First-principles data

1. SiCl$_3$ on Ni/Si-terminated NiSi(111): rev-vdW-DF2 minimum Si(ads)-Si(surf) bond distance 2.35 Å, d$_{max}$(Cl-Si) within the adsorbate 2.07 Å